Al(110) slab, initially bare, with Cl surface coverage of 4.4 atoms per square nanometre, A = 0.90 nm² per surface cell / r2SCAN+rVV10 (remark: from a provisional projection) / mean ICOHP of the intact back bonds to Al before the modification (surface Al bonded to 1 Cl of the added atoms): -2.21 eV / mean ICOHP of the intact back bonds to Al after the modification (surface Al bonded to 1 Cl of the added atoms): -2.01 eV